[PBE0-D3(BJ)/SMD//B3LYP-D4 with 12 explicit outer waters] reaction [Sn(NO₃)(H₂O)₃]⁺ + NO₃⁻ ⇌ [Sn(NO₃)₂(H₂O)₂] + H₂O in water, ligand, in any protonation state: nitrate (remark: the same calculation in ωB97M-V/SMD missed its lab check; the method's mean absolute error on like measurements is 3.3 log units): log10 of the stability constant at 25 °C = -4.1
[r2SCAN+rVV10//rev-vdW-DF2] Al(CH₃)₃* dissociation to Al(CH₃)₂* + CH₃* on CH₃-precovered Ru(101̄5) (7.4 CH₃ nm⁻²), supercell area of 1.35 nm² (remark: the same calculation in rev-vdW-DF2 missed its lab check on clean surfaces' barriers; the layer rearranges into a higher form than its reference, and a lower one may exist; any barrier to entering the layer is left out): transition-state energy referenced to the vapour-phase reactant = -1.31 eV
[r2SCAN] amorphous GaZnO_x (Ga/Zn = 2/1), O atom (bonded to 3 Ga; 2.98 Å from the defect) at interstitial H (charge +1; as a hydroxyl; nearest metals Ga at 2.3 Å, Ga at 2.6 Å, Ga at 2.7 Å, Ga at 3.1 Å and Ga at 3.3 Å) (remark: such values missed their lab check; a learned potential made the glass; includes a lasting rearrangement of the glass): C_Q(¹⁷O) = 6.11 MHz, asymmetry ηQ of the quadrupole coupling tensor = 0.15
[r2SCAN ΔSCF on r2SCAN+rVV10 geometries] monoclinic ZrO₂(1̄11) hydroxylated to 4.5 bridged OH groups/nm², surface O atom (bonded to 3 Zr, and to Zr of the adsorbate; 1.9 Å below the adsorbate-free surface's top heavy atom) beside the adsorbed product of the step O-H* + (O)2Zr(NMe2)2* → (O)3Zr(NMe2)* + HNMe2 (earlier: Zr(NMe2)4 binds at O-H and loses NMe2 as HNMe2, then the grafted group loses NMe2 as HNMe2 to another O-H), surface coverage 0.75 nm⁻² (remark: its lab check passed, but had no case like this; the product may have lower forms): O 1s core ionization energy (relative to the vacuum level of the surface with no adsorbate, calibrated using one experimental peak) = 534.10 eV, O 1s chemical shift referenced to the substrate's own O 1s line = -0.56 eV, O 1s CLS in the initial-state approximation, relative to the substrate peak = -0.50 eV, relaxation contribution to the O 1s chemical shift with respect to the substrate peak = -0.06 eV
[r2SCAN + Kubo-Greenwood on PBEsol geometries] RuAl [No. 221], gallium atoms randomly occupying aluminum lattice sites, Al-site fraction 50%, overall site fraction 25.0/100, no phonons, direction-averaged: residual (zero-temperature) resistivity = 4.5 micro-ohm cm, residual electrical resistivity normalized by defect concentration = 0.18 μΩ cm per % of sites
[HSE06] an N vacancy near the interface of Al2O3 on Al0.25Ga0.75N(0001), 0.9 Å into the Al0.25Ga0.75N from interface 2, the N face, (000-1), of Al0.25Ga0.75N against Al2O3, at a site bonded to 1 Al + 3 Ga (remark: one site in one model; a metastable level; the defect moves or rebonds away from this site; includes a wider rearrangement of the stack; not converged with the cell's size; this method missed its lab check; includes rebonding): optical (vertical) defect level for charge +2 → +3, referenced to the valence band edge of Al₀.₂₅Ga₀.₇₅N = 0.00 eV, Franck-Condon shift in the final state of the +2 → +3 charge transition = 1.50 eV, total mass-weighted displacement, +3/+2 = 19.5 amu^½ Å
[PBEsol at r2SCAN's lattice] tetragonal GeO₂, Hᵢ–Al(Ge) pair, charge 0, C1 symmetry, local vibrational mode: the 3rd highest of 4, a bend or wag of H across its bond to O (remark: may lie within the host's longitudinal optical band): harmonic vibrational frequency = 882 cm⁻¹
[r2SCAN] amorphous mixed oxide of indium, gallium and zinc in the atomic proportions 3:1:2, Zn atom (bonded to 4 O; 3.67 Å from the defect) at an O vacancy with one H 4.4 Å away (charge -1; as H on metal; the missing O was bonded to 3 In; the metals nearest to the vacant site are In at 1.5 Å, In at 2.2 Å, Ga at 2.5 Å, In at 2.7 Å and In at 3.5 Å) (remark: such values missed their lab check; a learned potential made the glass; it may ionize in a larger cell; metals trap two of the electrons, and in HSE06 such forms are almost never as stable as charge +1; includes a lasting rearrangement of the glass): nuclear quadrupole coupling constant C_Q of ⁶⁷Zn = -12.5 MHz, asymmetry ηQ of the quadrupole coupling tensor = 0.87
[r2SCAN+rVV10] borophosphosilicate glass (Si₂₈B₆P₄O₇₅, B:P:Si = 3:2:14), reaction B-O + HBr → B-Br + H-O of one molecule with one B-O bond, at one 1.35 Å bond picked for a low product, with the attacked B bonded to 3 O, and the leaving O to 1 B and 1 Si at an angle of 134° to the bond, with the molecule beside it, before it reacts (remark: the glass is a bond-switching model): d(B–O) between the attacked and leaving atoms = 1.35 Å, internuclear distance r between the attacked boron and the bromine of the attacking molecule = 3.07 Å, Br–H distance (Br from the molecule, H the transferred atom) = 1.45 Å, interatomic distance between the departing O and the migrating H = 3.86 Å
[r2SCAN on r2SCAN+rVV10 geometries] fluorinated bixbyite Y₂O₃(111) at a bridging F coverage of 3.1 nm⁻², reacted HCOOH (split into CHO2 (on Y) and H (on O)), surface coverage 0.52 nm⁻² (remark: other products may be lower): E_vac(with adsorbate) − E_vac(without adsorbate) = 0.01 eV
[ωB97M-V//r2SCAN+rVV10] H-covered AlN(0001), reaction GaCl(g) + H* → GaHCl* (insertion in a surface bond) at a surface Al atom, H on three top atoms in four, 1.00 nm² cell (remark: not checked against measurements; other bonds change too): reaction energy ΔE, separated reactants → product = -2.27 eV
[r2SCAN] Ga₂O₃ in the amorphous state, O atom (neighbours Ga at 1.75 Å (which has 4 O), Ga at 1.82 Å (3 O); 2.9 Å from the defect) at an O vacancy holding one H (charge -1; as H on metal; the missing O was bonded to 3 Ga; nearest metals Ga at 1.9 Å, Ga at 1.9 Å, Ga at 2.0 Å, Ga at 2.6 Å and Ga at 3.2 Å) (remark: not checked against measurements; a learned potential made the glass; metals trap two of the electrons; without the cell's charged background, about 0.2 eV higher per unit of positive charge; with the core hole its sign may differ): initial-state oxygen 1s core-electron binding energy minus its mean value in the film without defects = -0.72 eV, initial-state ΔBE(O 1s) vs. the same atom without the defect = -0.98 eV
[r2SCAN] V-for-W substitution in amorphous Ru₄₆W₂₈N₂₆, mean across local environments, one per site (remark: a learned potential made the glass): Bader charge on the V atom = 1.44 e, Bader region volume of the V atom = 9.1 Å^3, local moment on the V atom = 0 μ_B, shortest interatomic distance from V = 1.92 Å
[r2SCAN] amorphous InGaO_x (In/Ga = 2/1), O atom (bonded to 3 In and 1 Ga; 3.59 Å from the defect) at an O vacancy with one H 4.4 Å away (charge +1; as H on metal; the missing O was bonded to 1 In and 2 Ga; the metals nearest to the vacant site are Ga at 2.1 Å, Ga at 2.5 Å, In at 2.7 Å, In at 3.1 Å and Ga at 3.2 Å) (remark: such values missed their lab check; a learned potential made the glass): C_Q(¹⁷O) = -1.97 MHz, asymmetry ηQ of the quadrupole coupling tensor = 0.61
[rev-vdW-DF2] amorphous Si₃N₄ surface terminated with 4.3 NH₂ and 4.3 NH groups per nm², band of the Si-N stretch of NH2 bonded to Si (mixed with the motion of the slab's own bonds; 4 modes per cell) at the reacting site before the step N-H* + HfCl4 → N-HfCl3* + HCl, 1.2 nm² surface cell (remark: such values missed their lab check in r2SCAN+rVV10; one small patch, and a learned potential made the glass): intensity-weighted centroid of the harmonic frequencies = 768 cm⁻¹
[r2SCAN ΔSCF on HSE06 geometries] amorphous ZrO₂ film on amorphous Al₂O₃, O atom (bonded to 3 Zr at 2.08 to 2.18 Å; 2.6 Å from the defect's centre; 4.5 Å into the amorphous ZrO2 from the other interface) at an O vacancy (charge 0; 5.5 Å into the amorphous ZrO2 from the interface) in a stack (remark: atoms' shifts narrowly missed their lab check; one small model of the interface): O 1s chemical shift relative to the same atom in the absence of the defect = 0.00 eV
[r2SCAN-D4//ωB97X-D3(BJ)] gas-phase dissociative electron attachment e⁻ + YCp2H → YCp2⁻ + H (remark: not checked against measurements): reaction threshold energy from thermochemistry at 0 K = 2.61 eV
[r2SCAN+rVV10//rev-vdW-DF2] AlH(CH₃)₂* → AlH(CH₃)* + CH₃* over Al₃Sc(111) terminated by Al and Sc, N(CH₃)₂ precoverage 4.3 nm⁻², supercell area of 1.16 nm² (remark: the same calculation in rev-vdW-DF2 missed its lab check on clean surfaces' barriers; the barrier may be far too high, as the path may not begin at the reactant's lowest pose; the surface itself rearranges): activation barrier relative to the adsorbed reactant = 1.40 eV, transition-state energy referenced to the vapour-phase reactant = -0.26 eV
[rev-vdW-DF2] the reaction CH3NHCH2CH2N(CH3)CH3* → CH3N(CH3)CH2CH2NCH3* + H* on Al-terminated NiAl(100): r(N···H) of the scissile bond in the transition structure = 1.50 Å, TS imaginary mode frequency with a frozen slab (absolute value) = 1245 cm⁻¹, net atomic Bader charges summed over the adsorbate in the transition state = -1.09 e, ΔE_ZPE‡ for the forward reaction = -0.24 eV
[ωB97M(2) with measured sublimation enthalpies] the reaction MoH2Cp2(g) + 16 N2H4(g) → Mo(s) + 10 HCN(g) + 22 NH3(g) (remark: the same calculation in ωB97M-V missed its lab check): ΔH_rxn(298 K) = -15.01 eV
[ωB97M-V/C-PCM//B3LYP-D4] Si–H oxidation in SiH(SiH₃)₂–H (Si model cluster) by HO₂⁻(aq), extra explicit H2O: 6, etchant: 1 mol/L, reaction type: multistep oxidation (remark: this method missed its lab check): ΔG of the reactant complex vs. separated reactants (25 °C) = 28.0 kJ mol⁻¹, Gibbs free energy of the first transition state (Si-O bond formation) relative to the separated reactants at 25 °C = 31.6 kJ mol⁻¹, ΔG(INT) vs. separated reactants (adduct, 25 °C) = 18.3 kJ mol⁻¹, ΔG‡ of TS2 measured from the separated reactants at 25 °C (H–O formation with Si–H and O–O scission) = 84.3 kJ mol⁻¹, Gibbs free energy of the product complex relative to the separated reactants at 25 °C = -410.0 kJ mol⁻¹
[r2SCAN on r2SCAN+rVV10 geometries] bare Cu(111), intact adsorbed SiH3(NMe2), coverage 1.14 per nm²: electron work function (EWF) with adsorbate = 3.84 eV
[transition-state theory with Eckart tunneling on PW6B95-D3(BJ)//ωB97X-D3(BJ)] gas-phase formation of Ti(CH₃)(NH₂)₂Cl and HCl from Ti(CH₃)(NH₂)Cl₂ and NH₃ by protonolysis (remark: the same calculation in ωB97M-V missed its lab check on rates): decadic logarithm of the reaction rate constant in cm³ per molecule per second at 100 °C in the high-pressure limit = -23.1, decadic logarithm of the reaction rate constant in cm³ per molecule per second at 200 °C in the high-pressure limit = -21.0, decadic logarithm of the reaction rate constant in cm³ per molecule per second at 300 °C in the high-pressure limit = -19.7, decadic logarithm of the reaction rate constant in cm³ per molecule per second at 400 °C in the high-pressure limit = -18.7
[r2SCAN+rVV10] Sr-site-substituted SrTiO₃ in the perovskite structure (4 Pb per 8 f.u.), space group P42mc, single quasi-random configuration, relaxed stress-free cell (remark: not checked against measurements): mean distance between strontium and its coordinating neighbours = 2.738 Å, shortest Sr–ligand distance = 2.640 Å, effective coordination number (ECoN) of Sr = 11.4, maximum displacement d_max of Sr from its ideal site = 0.18 Å, mean distance between lead and its coordinating neighbours = 2.686 Å, shortest Pb–ligand distance = 2.511 Å